First-principles data

tetragonal MoN9 [I4/m], (310) surface plane by r2SCAN -> surface energy γ 0.03 J/m2
orthorhombic LuSc2Co4Pd2In3 [Immm] by r2SCAN -> largest local moment 1.53 μ_B, μ_0M 0.00 T, absolute DOS spin polarization at E_F 0.00 %, energy of the lowest non-ferromagnetic order relative to the ferromagnetic state -79.5 meV per magnetic atom
tetragonal Na3V2Mn2H12 [P-4], (211) surface plane by r2SCAN+rVV10 -> surface energy γ 0.62 J/m2
triclinic BaCr2SnS5 [P-1] by r2SCAN -> volume per atom 24.6 Å3/atom